DFT results

Na5Li in P-3m1 was studied in LAK, where its density of states within about 0.4 eV of the Fermi level equals 0.435 states/eV per atom.
ordered TiGe0.25Si1.75 in C2 was studied in r2SCAN meta-GGA, where its density of states within about 0.4 eV of the Fermi level equals 0.346 states/eV per atom.
A Zr-for-Ti substitution in ordered Hf0.75Ti0.25C in Cmmm (sublattice concentration 1/4) was studied in DFT (PBEsol), where its density of states within about 0.4 eV of the Fermi level equals 0.153 states/eV per atom.
Within r²SCAN+SOC, a Pb-for-Ti substitution in ordered Hf0.5Ti0.5N in Pmmn (sublattice concentration 1/8) is found to have a density of states within about 0.4 eV of the Fermi level of 0.325 states/eV per atom.
Ge substituting for P in Ca2Sc2CP2 in P-6m2 (12.5% Ge) was studied in r2SCAN meta-GGA, where its density of states within about 0.4 eV of the Fermi level equals 0.266 states/eV per atom.
A Bi-for-Sb substitution in aurostibite (AuSb2) (6.25% Bi substitution) was studied in r2SCAN meta-GGA, where its density of states within about 0.4 eV of the Fermi level equals 0.406 states/eV per atom.
Within vdW-DF-C09, HfZr2CN2 in P3m1 is found to have a density of states within about 0.4 eV of the Fermi level of 0.278 states/eV per atom.
A sheet of Ge4Te3SSe4 was studied in r2SCAN meta-GGA, where its density of states within about 0.4 eV of the Fermi level equals 0.299 states/eV per atom.